compound & symmetry & system & method & remark & result \\
\hline
Cu2O(100) surface bearing 5.6 bridging OH groups per nm², representing the native oxide of copper & - & reaction O-H* + HfCp(OMe)3 → O-Hf(OMe)3* + CpH (HfCp(OMe)3 = (cyclopentadienyl)trimethoxohafnium), lateral cell area 1.43 nm², under 10 Pa of gas & transition-state theory on r2SCAN+rVV10 & this method missed its lab check on sticking probabilities; with estimated vibrations & log10 of the prefactor of the reaction from the adsorbed state in s⁻¹ at 250 °C 13.4; log10 of the rate constant from the adsorbed state in s⁻¹ at 250 °C 5.4 \\
gaseous InMe(OiPr) & - & name: isopropoxo(methyl)indium & ωB97M-V//ωB97X-D3(BJ) & - & In 5s contribution to the orbital occupied by the extra electron at the optimized anion geometry 34 %; In 5p contribution to the orbital occupied by the extra electron at the optimized anion geometry 30 %; C 2p contribution to the orbital occupied by the extra electron at the optimized anion geometry 23 %; C 2s contribution to the orbital occupied by the extra electron at the optimized anion geometry 4 %; proportion of the additional electron's orbital in the relaxed negative ion not described by the free atoms' occupied shells 4 %; RMS orbital radius of the additional electron in the relaxed negative ion 2.2 Å \\
low-density amorphous InGaZnO4 (5.24 g/cm³) & - & O atom (bonded to 1 Ga and 2 Zn at 1.82 to 1.88 Å), defect-free quenched configuration #1 & HSE06 on r2SCAN geometries & such values missed their lab check; a learned potential made the glass & ¹⁷O quadrupolar coupling constant C_Q 4.98 MHz \\
O dangling bond (backed by two Hf) with Cl in place of the O near the interface of amorphous HfO2 on monolayer WS2 & - & 1.4 angstroms inside the HfO2 (amorphous) from interface 2 & r2SCAN+rVV10 & one site in one model; shallow levels aren't counted & charge state stable throughout the bandgap of single-layer WS2 0.00 e \\
the reaction Al(CH3CH(CH2)CH3)2* + RhCl3* → Al(CH3CH(CH2)CH3)2Cl* + RhCl2* on Al/Rh-terminated RhAl(110) & - & - & RPBE//rev-vdW-DF2 & - & transition-state energy relative to the separately adsorbed reactants 0.31 eV \\
ionizing electron–Si(CF3)3 collision producing Si(CF3)2 + CF3⁺ + 2e in the gas phase & - & - & ωB97M-V//ωB97X-D3(BJ) & not checked against measurements & thermochemical threshold at 0 K 11.14 eV \\
SiF4_ads → SiF3_ads + F_ads on silicon-terminated TaSi2(10-12) & - & - & RPBE//rev-vdW-DF2 & not checked against measurements & reaction energy relative to isolated adsorbed species, without coadsorbate interactions -0.08 eV \\
Co substituting for Al at the Σ3 (111)[1-10] symmetric tilt grain boundary in CsCl-type RuAl & - & one solute atom per 0.62 nm² & RPBE & not checked against measurements & E_seg at the most stable segregation site, relative to a substitutional site in bulk RuAl (negative if bound) -0.21 eV \\
SiH2Cl2 on the Si(100)-(2×1):Cl surface, one Cl on every dimer atom & - & non-dissociative adsorption, θ = 0.85 nm⁻² & r2SCAN+rVV10 & - & Bader charge on the adsorbate (net, positive for electron loss) 0.00 e; ΔE_vac on adsorption 0.06 eV \\
bare TiN(100) & - & reaction [C2H5O]* + Mo(PhEt)2 → [C2H5O]Mo(PhEt)* + PhEt (Mo(PhEt)2 = bis(ethylbenzene)molybdenum) at a full inhibitor layer of ethanol (bound by EtOH → C2H5O* + ½ H2; 6.7 per nm²), less one molecule per cell,, 1.78 nm² cell & rev-vdW-DF2//r2SCAN+rVV10 & not checked against measurements; an unconfirmed saddle & apparent barrier (transition state vs. separated reactants) 1.96 eV; transition-state energy relative to the adsorbed state 2.69 eV \\
In-Ga-Zn oxide (amorphous, 2:1:3 metal atomic ratio) & - & In atom (bonded to 5 O at 2.05 to 2.21 Å), defect-free quenched configuration #1 & r2SCAN meta-GGA & such values missed their lab check, which had only other elements; a learned potential made the glass; the sign means little, as η is near 1 & ¹¹⁵In NMR quadrupolar coupling parameter C_Q 278 MHz; electric-field-gradient (EFG) asymmetry η 0.99 \\
α-cristobalite SiO2(101) with 2.4 OSiMe3 and 2.4 OH per nm² & - & surface O atom (bonded to H and Si; 3.3 Å below the surface's top heavy atom; one of 4 alike) & r2SCAN on r2SCAN+rVV10 geometries & one of several forms of this termination & Bader charge on O in the ground state -1.46 e; O Bader charge (core-hole state, incl. hole charge) -0.98 e; range of initial-state O 1s core-level shifts among like atoms (max − min) 0.09 eV \\
nitrogen vacancy near the interface of (1-100)-oriented GaN with SiO2 & - & 3.4 Å deep in GaN, measured from interface 2, 4-fold coordinated by Ga & TASK & one site in one model; the same calculation in HSE06 missed its lab check & (+3/+1) charge transition level above the VBM of GaN 0.09 eV; (+1/0) charge transition level above the VBM of GaN 2.51 eV; (0/-1) charge transition level above the VBM of GaN 2.63 eV \\
wurtzite AlN & P63mc & potassium-for-aluminum substitution, q = -2 & r2SCAN meta-GGA & - & K displacement from the ideal lattice site 0.17 Å \\
gas-phase oxidative addition Ir(EtCp) + CH4 → IrH(EtCp)(CH3) & - & - & transition-state theory with Eckart tunneling on PBE0-D3(BJ)//ωB97X-D3(BJ) & the same calculation in ωB97M-V missed its lab check on rates; needs a change of spin, so may be far slower; overstated, as the saddle lies below the reactants; may be far slower at low pressure; strong spin-orbit coupling is left out & common logarithm of the limiting high-pressure second-order rate constant in cm³/(molecule·s) at 100 °C via the singlet pathway -9.2; common logarithm of the limiting high-pressure second-order rate constant in cm³/(molecule·s) at 200 °C via the singlet pathway -9.2; common logarithm of the limiting high-pressure second-order rate constant in cm³/(molecule·s) at 300 °C via the singlet pathway -9.4; common logarithm of the limiting high-pressure second-order rate constant in cm³/(molecule·s) at 400 °C via the singlet pathway -9.8 \\
Rh2Si & Pnma & (001) surface, outer planes as cut: Rh/Si/Rh/Rh at depths of 0.0/0.7/0.9/2.0 Å, axes: 5.5 × 3.9 × 7.4 Å & rev-vdW-DF2 & not checked against measurements & surface formation energy 2.39 J/m^2 \\